r2SCAN+U run on trigonal F6LiMgMo (P-31c) finished: CBM effective mass = 46.00 m0
DFT-r2SCAN run on orthorhombic B2N4Sr3 (Immm) finished: CBM effective mass = 0.51 m0
DFT-r2SCAN run on PdRuF6 (P-31c) finished: CBM effective mass = 7.50 m0
DFT-r2SCAN run on monoclinic AgF6IrTl (C2) finished: CBM effective mass = 30.00 m0